Simulation summary

| Crystal | Symmetry | Case | Method | Calculated band gap [eV] |
|---|---|---|---|---|
| CoNi₄Al₅ | P3m1 | at 2 GPa | HSE | 0.00 |